DFT results

Rb$_2$Zn$_2$AsP (P$\bar{6}$m2, #187), Zn-site Al ($\mathrm{Al_{Zn}}$), Wyckoff 1f, x = 2/3, y = 1/3, z = 0.5 by DD-RSH-CAM -> transition level above valence band (+1/0) 1.23 eV, transition level below conduction band (+1/0) 0.19 eV